Calculated properties

According to r2SCAN+rVV10, the (10-12) surface of HfZr2C3 (P-3m1) has a vacuum work function of 4.15 eV.
At the DFT (r2SCAN) level, the (213) surface of Sc4Ir3Zn (I4/mmm) shows a vacuum work function of 3.37 eV.
According to DFT (r2SCAN), Fe₁₃Ge₂(001) (C2/m, no. 12) has a vacuum work function of 4.22 eV.
At the DFT (r2SCAN) level, RuAgTe₄(102̄) (P2/m, no. 10) shows a vacuum work function of 5.26 eV.